DD-PBE0 on HSE06 geometries gives the (Vac(Si) + Ge(Si)) complex in beta-Si₃N₄ in P6₃/m, hexagonal (charge -1, spin 1/2, about C1 symmetry, nucleus: N with 3 Si at 1.73 to 1.75 Å, 2.84 Å from the atom with the most spin) an isotropic part of the nitrogen-14 hyperfine tensor of 2.93 MHz, a dipolar hyperfine coupling T of ¹⁴N (A∥ = A_iso + 2T) of 1.31 MHz, a CQ(¹⁴N) of -1.97 MHz and a spin density integrated over the atom's Voronoi cell of 0.021 electrons.
PBEsol on HSE06 geometries predicts that the (F(O) + C(O)) complex in m-HfO₂ (charge 0, spin 1/2, on the O site with 4 Hf at a mean 2.20 Å and the O site with 3 Hf at a mean 2.08 Å, about C1 symmetry, nucleus: Hf with 5 O at 2.02 to 2.27 Å, 1 C at 2.19 Å and 1 F at 2.34 Å, 2.19 Å from the atom with the most spin) (remark: this charge is never the stable one) has a spin density integrated over the atom's Voronoi cell of 0.032 electrons.
r2SCAN + a Boltzmann size-effect model predicts that YCo₂B₂ in I4/mmm, tetragonal ((111) top surface, current in that plane and perpendicular to [1-10], single crystal with fully diffuse surfaces) (remark: not checked against measurements; its bulk resistivity comes from a calculation that missed its lab check) has a ρ(295 K) of a square wire, w = h = 5 nm of 29.9 uOhm cm, a ρ(295 K) of a square wire, w = h = 10 nm of 20.0 uOhm cm and a ρ(295 K) of a square wire, w = h = 20 nm of 14.8 uOhm cm.
RPBE//rev-vdW-DF2 gives the reaction CHCHCHC* → CCHCHC* + H* on Ru(0001) (remark: not checked against measurements) a ΔrE for separately adsorbed species of -0.23 eV.
one-shot HSE06 on r2SCAN+rVV10 orbitals and geometries gives a freestanding anatase-phase (I41/amd) TiO₂ nanosheet with (101) faces and 5 cation layers (bare) (remark: not checked against measurements) a surface energy (mean of both faces) of 0.58 J/m².
r2SCAN on r2SCAN+rVV10 geometries gives WSe₂ (2H polytype, P63/mmc) containing 3.2×10²⁰ Nb atoms per cm³ on 2% of its W lattice sites (bulk layered crystal, periodic array of neutral dopants, at the undoped r2SCAN+rVV10 lattice, no spin-orbit coupling) (remark: not checked against measurements) a number of mobile holes per impurity atom of 1.
r2SCAN gives rock salt Al0.67Sc0.33N with B on 4.17% of the cation sites (stress-free, one quasi-random Al30Sc16B2N48 cell) (remark: the same calculation in HSE06 missed its lab check) a calculated energy gap (counting any defect levels) of 1.95 eV.
HISS gives near-interface O vacancy in SiO₂/Si(110) (5.5 Å into the amorphous SiO2 from interface 2, at a site bonded to 2 Si) (remark: one site in one model; not converged with the cell's size; the same calculation in HSE06 missed its lab check) an effective correlation energy U_eff at charge state +1 of -1.04 eV.